Computed values

Q: What does r²SCAN+U give for Mn6MgSr8O20 (P1)?
A: The formation energy is -2.60 eV/atom.

Q: What does r²SCAN+rVV10 give for ZnMg2BaSe4 (Cmcm)?
A: The hole mass parallel to the c-axis is 0.31 m₀, the effective hole mass parallel to a is 1.8 m₀ and the hole effective mass along the b axis is 2.0 m₀.

Task: estimate the r2SCAN meta-GGA result for PuTlTeO6 (C2/m).
Answer: theoretical smallest direct band-gap energy Eg,dir 0.78 eV and theoretical band gap in the presence of spin-orbit coupling 0.80 eV

Task: estimate the r2SCAN meta-GGA result for Hf5ZrRu4 (P4/mmm).
Answer: D(EF) 0.38 per eV per atom

Q: What does r2SCAN meta-GGA give for GaRuFeTa (F-43m)?
A: The formation energy is -0.36 eV/atom.

Task: estimate the r2SCAN meta-GGA result for AlPt6Nb (P4/mmm).
Answer: average Bader volume per Nb atom 11.4 Å^3, average Bader volume per Pt atom 17.5 Å^3 and average Bader volume per Al atom 5.7 Å^3

Task: estimate the r²SCAN+rVV10 result for SnPtF6 (C2/m).
Answer: theoretical lowest direct bandgap including spin-orbit interaction 1.78 eV

Q: What does r2SCAN meta-GGA give for NbCuBi2O6 (P21/c)?
A: The magnitude of the Cu quadrupole coupling constant is 62.1 MHz, the Cu NQR frequency ν_NQR (highest line) is 31.8 MHz, the Vzz at the Nb nucleus is 4.82 ×10²¹ V/m², the EFG asymmetry parameter η at the Nb site is 1, the magnitude of the Nb quadrupole coupling constant is 37.3 MHz and the Nb NQR frequency ν_NQR (highest line) is 5.68 MHz.

Task: estimate the r2SCAN meta-GGA result for the 193Ir Mössbauer spectrum of Ir3Th7 (P63mc).
Answer: isomer shift (IS) at the Ir site relative to Ir metal 2.77 mm/s

Task: estimate the r²SCAN+rVV10 result for CHN5O2 (P21).
Answer: formation energy 0.11 eV/atom

Q: What does r2SCAN meta-GGA give for NbZr3C2N2 (R-3m)?
A: The formation energy is -1.41 eV/atom.

Q: What does r²SCAN+U give for UAcSr2O6 (P21/c)?
A: The saturation magnetization is 0.069 T.